Computed values

* Si(OEt)4 adsorbed on bare Ta(110), adsorbed as the whole molecule, 0.81 per square nanometre: r2SCAN+rVV10 (remark: at best metastable, as a reacted form is lower in r2SCAN+rVV10) shortest bond from adsorbate O to surface Ta 2.09 Å, largest change in Si-O bond length on adsorption 0.191 Å, largest change in C-O bond length on adsorption 0.027 Å, largest change in C-H bond length on adsorption 0.012 Å